Simulation summary

detailed balance with unit sticking on r²SCAN+rVV10//rev-vdW-DF2 predicts that AlI₃ adspecies on the Al termination of CuAl₂(001) (theta phase) (remark: the same calculation in rev-vdW-DF2 missed its lab check on binding energies; some starts fell apart, so it may be short-lived) has a desorption rate constant at 200 °C, log10(k/s⁻¹) of -4.9, a desorption rate constant at 300 °C, log10(k/s⁻¹) of -1.1 and a desorption rate constant at 400 °C, log10(k/s⁻¹) of 1.5.
detailed balance with unit sticking on optB88-vdW//rev-vdW-DF2 gives SiI3N(CH3)2 adsorbed on Si-terminated tetragonal WSi2(112) (remark: the same calculation in rev-vdW-DF2 missed its lab check on binding energies) a desorption rate constant at 200 °C, log10(k/s⁻¹) of 6.2, a desorption rate constant at 300 °C, log10(k/s⁻¹) of 8.4 and a desorption rate constant at 400 °C, log10(k/s⁻¹) of 9.9.
detailed balance with unit sticking on optB88-vdW//rev-vdW-DF2 predicts that O₃ on Ir(111) (remark: the same calculation in rev-vdW-DF2 missed its lab check on binding energies; some starts fell apart, so it may be short-lived) has a desorption rate constant at 200 °C, log10(k/s⁻¹) of -12.0, a desorption rate constant at 300 °C, log10(k/s⁻¹) of -7.1 and a desorption rate constant at 400 °C, log10(k/s⁻¹) of -3.6.
detailed balance with unit sticking on optB88-vdW//rev-vdW-DF2 predicts that CO on Ru(10-15) (remark: the same calculation in rev-vdW-DF2 missed its lab check on binding energies) has a desorption rate constant at 200 °C, log10(k/s⁻¹) of -4.6, a desorption rate constant at 300 °C, log10(k/s⁻¹) of -0.9 and a desorption rate constant at 400 °C, log10(k/s⁻¹) of 1.7.